reactant complex (RC) for the ligand-exchange reaction WOF₄ + Al(CH₃)₂Cl → WOClF₃ + Al(CH₃)₂F in the gas phase, spin multiplicity 1; ωB97X-V; additional inter-reactant O–Al bond distance 1.89 Å; bond order (Mayer) of the additional O···Al bonding interaction between the reactants 0.58; sum of Hirshfeld atomic charges Σq over the fragment from reactant 1 -0.08 e